RPBE on r2SCAN geometries predicts that Ge migration by the vacancy mechanism in RuTi [Pm-3m] (on Ru's site, paired with a vacancy of Ru) (remark: the same calculation in r2SCAN missed its lab check; an upper bound) has a Q at fixed vacancy concentration of 3.75 eV.
r2SCAN predicts that beryllium diffusion by exchange with a vacancy in Ru₂Al₃ [I4/mmm, #139] (substitutional on the Ru site, paired with V_Ru) (remark: this method missed its lab check) has a Q at fixed vacancy concentration of 2.87 eV.
optB86b-vdW on r2SCAN geometries gives cadmium diffusion by exchange with a vacancy in TaN [P-62m, #189] (substitutional on the Ta site, paired with V_Ta) (remark: the same calculation in r2SCAN missed its lab check; may not be converged with the cell's size) a Q at fixed vacancy concentration of 4.51 eV.
PBEsol on r2SCAN geometries predicts that lanthanum diffusion by exchange with a vacancy in TiSi [Pnma, #62] (Si-site substitution plus Si vacancy, b < c < a cell convention) (remark: the same calculation in r2SCAN missed its lab check) has a Q at fixed vacancy concentration of 0.90 eV.
RPBE on r2SCAN geometries gives copper diffusion by exchange with a vacancy in RhSi [Pnma, #62] (Rh-site species + V_Rh pair, cell setting with b < a < c) (remark: the same calculation in r2SCAN missed its lab check; an upper bound) a Q at fixed vacancy concentration of 2.36 eV.
RPBE on r2SCAN geometries gives scandium diffusion by exchange with a vacancy in WSi₂ [I4/mmm, #139] (substitutional on the W site, paired with V_W) (remark: the same calculation in r2SCAN missed its lab check; may not be converged with the cell's size; an upper bound) a Q at fixed vacancy concentration of 6.26 eV.
r2SCAN gives platinum diffusion by exchange with a vacancy in ZrC [Fm-3m, #225] (substitutional on the C site, paired with V_C) (remark: this method missed its lab check) a Q at fixed vacancy concentration of 3.29 eV.
r2SCAN predicts that chromium diffusion by exchange with a vacancy in IrAl [Pm-3m, #221] (substitutional on the Ir site, paired with V_Ir) (remark: this method missed its lab check; the ideal crystal is unstable in this method; an upper bound) has a Q at fixed vacancy concentration of 5.01 eV.
RPBE on r2SCAN geometries predicts that lithium diffusion by exchange with a vacancy in Mo₃Al [Pm-3n, #223] (substitutional on the Mo site, paired with V_Mo) (remark: the same calculation in r2SCAN missed its lab check; an upper bound) has a Q at fixed vacancy concentration of 2.47 eV.
r2SCAN predicts that lithium diffusion by exchange with a vacancy in AuAl₂ [Fm-3m, #225] (substitutional on the Al site, paired with V_Al) (remark: this method missed its lab check) has a Q at fixed vacancy concentration of 1.04 eV.
RPBE on r2SCAN geometries predicts that Be migration by the vacancy mechanism in TiTaN2 [I41/amd] (an ordered alloy, on N's site, paired with a vacancy of N) (remark: the same calculation in r2SCAN missed its lab check) has a Q at fixed vacancy concentration of 1.93 eV.
optB86b-vdW on r2SCAN geometries gives beryllium diffusion by exchange with a vacancy in Ni₂Si [Pnma, #62] (Ni-site species + V_Ni pair, cell setting with b < a < c) (remark: the same calculation in r2SCAN missed its lab check) a Q at fixed vacancy concentration of 1.00 eV.